DFT results

r2SCAN+rVV10 run on cesium rubidium silver chloride CsRb2Ag2Cl7 (I4/mmm, tetragonal) finished: EFG V_zz (Cs) = 0.42 ×10²¹ V/m², asymmetry parameter η of the Cs EFG tensor = 0.00, magnitude of C_Q(Cs) = 0.035 MHz, Cs NQR frequency ν_NQR (highest line) = 0.008 MHz, EFG V_zz (Rb) = -1.16 ×10²¹ V/m², asymmetry parameter η of the Rb EFG tensor = 0.00
r2SCAN run on aluminum vanadate (AlVO4) (Pnc2, orthorhombic) finished: EFG V_zz (Al) = -0.49 ×10²¹ V/m², asymmetry parameter η of the Al EFG tensor = 0.64, magnitude of C_Q(Al) = 1.74 MHz, Al NQR frequency ν_NQR (highest line) = 0.488 MHz, EFG V_zz (V) = 6.82 ×10²¹ V/m², asymmetry parameter η of the V EFG tensor = 0.76